Computed values

compound, space group, system, theory, remark, surface energy per unit area [J/m^2]
Sc3AlO, "Pm-3m, cubic", (100) surface, r²SCAN, -, 1.31
cubic double perovskite Sr2AlTaO6, -, (110) surface, r²SCAN, -, 1.65
MnIn8(PF6)7F6, P1, (010) surface, r²SCAN, perhaps lowered by a distortion, 0.14
yuanjiangite (AuSn), -, (10-10) surface, RPBE, -, 0.40
AgSi29N40, "P1, triclinic", (010) surface, r²SCAN, -, 2.11
ZnAs, "Pbca, orthorhombic", (101) surface, r²SCAN+rVV10, -, 0.76
YCoSi2, "Cmcm, orthorhombic", "(100) surface, no spin", r²SCAN, -, 1.77
AgGaSeS, "Cc, monoclinic", (110) surface, r²SCAN, -, 0.39
Zn2Fe3CrO8, R-3m, (11-23) surface, r²SCAN+U, may be polar, 1.49
Ba5SrO6, "C2/m, monoclinic", (131) surface, r²SCAN, -, 0.41
Cu2ZnSiTeS3, "Cm, monoclinic", (110) surface, r²SCAN+rVV10, -, 0.60
BiGa7Nb8O32, "Cm, monoclinic", (20-1) surface, r²SCAN, -, 0.60
TaPd5, "Cmmm, orthorhombic", (151) surface, r²SCAN, -, 1.77
Zr2NbC3, Pnma, (102) surface, r²SCAN, -, 1.85
ordered SrHf0.75Ti0.25O3, "P-1, triclinic", (001) surface, r²SCAN, -, 1.27
SrZnIn3, "I4mm, tetragonal", (100) surface, r²SCAN, -, 0.70
MnFe2Ge3, Cmmm, (001) surface, r²SCAN, -, 1.30
AlCrO3, "P21/m, monoclinic", (001) surface, r²SCAN+U+rVV10, -, 0.64
NiAs-type TiAs, P63/mmc, (10-12) surface, GGA-PBEsol, -, 1.57
PbBi4Te7, P-3m1, (0001) surface, r²SCAN+rVV10, -, 0.16
Ag4Hg3Sn2Se9, "P1, triclinic", (01-1) surface, r²SCAN, -, 0.25
YAlTeO6, "P-31c, trigonal", (10-10) surface, r²SCAN, -, 1.42
Zr2SeS2, "Fddd, orthorhombic", (013) surface, r²SCAN, -, 0.59
Ba4SiAs4, "P-43n, cubic", (210) surface, r²SCAN+rVV10, may be polar, 0.72
Sc4TaN5, "Immm, orthorhombic", (010) surface, r²SCAN+rVV10, -, 1.70
BaMn2O4, "P21/c, monoclinic", (102) surface, r²SCAN+rVV10, -, 0.62
Y15MnO16(O2)8, "Cm, monoclinic", (120) surface, r²SCAN, -, 0.93
AgAlSnTe4, I-4, (101) surface, r²SCAN+rVV10, -, 0.47
Zr4MnCu, I422, (310) surface, r²SCAN, -, 1.68
TaNi3, "Pmmn, orthorhombic", "(010) surface, no spin", r²SCAN, -, 2.50
B2 IrAl, Pm-3m, (110) surface, GGA-PBEsol, -, 2.03
K4CaBr6, R-3c, (12-32) surface, r²SCAN+rVV10, -, 0.28